diffusion Monte Carlo on cohesion (with LDA's fixed nodes, against r2SCAN) predicts that gamma-Si$_3$N$_4$ (Fd$\bar{3}$m) has a DMC correction to E$_{coh}$ of 0.04 eV per atom. r2SCAN+U predicts that CuZnFe$_4$O$_8$ (F$\bar{4}$3m) has an enthalpy of formation of -1.53 eV per atom. r²SCAN predicts that MgBeSe$_2$ (I$\bar{4}$2d) has a net magnetization of 0.00 Bohr magnetons per atom. r²SCAN predicts that NbGe$_6$ (P6/mmm) has an enthalpy of formation of 0.29 eV per atom. r²SCAN gives TiC6 (R-3m) a net magnetization of 0.00 Bohr magnetons per atom. r2SCAN+U predicts that Ni$_2$HfO$_4$ (P2$_1$/c) has a ρ of 7.93 g/cm³ and a ΔE vs. competing phases of 48 meV per atom. r²SCAN predicts that Zr$_3$Be$_3$Si$_2$B (P$\bar{6}$2m) has a ΔE vs. competing phases of 16 meV per atom and a DOS at E$_F$ of 0.23 per eV per atom. r²SCAN predicts that the (012) facet of LuReN$_3$ (Pnma) has an E$_{surf}$ of 1.42 J/m². r²SCAN predicts that SrO2 (Cmmm) has an enthalpy of formation of -1.97 eV per atom. In experiments on SrO2 (I4/mmm), the formation enthalpy is -633.4 kJ/mol (298 K). r²SCAN gives PtTi2O6 (P21/c) a ρ of 6.73 g/cm³, a ΔE vs. competing phases of 14 meV per atom and a cohesive energy of 5.98 eV per atom. r²SCAN gives GeIr$_2$O$_5$ (P2$_1$/c) an enthalpy of formation of -1.12 eV per atom. r²SCAN gives LaSmSiO$_5$ (P2$_1$2$_1$2$_1$) a volume of 14.1 Å3/atom. r²SCAN gives BaCoTe3 (P21/m) a volume of 31.5 Å3/atom. PBEsol+DMFT at 600 K with a fixed double counting, paramagnetic predicts that Co$_2$N (Pn$\bar{3}$m) (double counting: fixed, bands: pbesol, kelvin: 600) has a paramagnetic DMFT band gap of 0.0 eV, a m*/m$_{DFT}$ from DMFT of 2.97, a Sommerfeld coefficient γ per formula unit from DMFT of 37.6 mJ/(mol K²), a maximum persistent local magnetic moment along one axis in the paramagnetic state (DMFT) of 1.02 μB and a largest instantaneous local magnetic moment along one axis from DMFT of 1.73 μB. r2SCAN+DMFT at 600 K predicts that Sr4Tc5O15 (R-3m) (double counting: following, bands: r2scan, kelvin: 600) has a magnetic-ion character at the poorer band edge in DMFT, set to 0 if gapless or if a wide band determines the gap of 0.00 %. r²SCAN predicts that Li3Pd2Ga4 (P-3m1) has a bulk modulus B of 88 GPa. r²SCAN predicts that Ag3Sn6As (P3) has a net magnetization of 0.00 Bohr magnetons per atom. r²SCAN gives Be13Si3B6C2 (P-4m2) a bulk modulus B of 172 GPa. r²SCAN gives Cr$_5$AlC$_4$ (P6$_3$/mmc) (remark: the magnetic order is undecided) a largest site-resolved magnetic moment of 1.93 μB, a spontaneous magnetization of 0.23 T, an unsigned degree of spin polarisation at E$_F$ of 22 % and an energy by which FM order is favored over the best competing order of -54 meV per magnetic atom. r²SCAN gives VNiSi2 (Cmmm) a net magnetization of 0.00 Bohr magnetons per atom. r²SCAN gives FePd$_5$As (P4/mmm) a ρ of 10.27 g/cm³, a ΔE vs. competing phases of -20 meV per atom, a cohesive energy of 4.31 eV per atom and a DOS at E$_F$ of 0.26 per eV per atom. HSE predicts that Cu$_4$PdO$_5$ (C2/c) has a calculated bandgap of 2.82 eV. r2SCAN+rVV10 predicts that Rb$_3$SbTe$_3$Se (R3m) has a bulk modulus B of 13 GPa. HSE predicts that V$_8$Si$_3$O$_{16}$ (P$\bar{4}$m2) has an average altermagnetic splitting ⟨ΔE⟩ from HSE06 of 0.080 eV.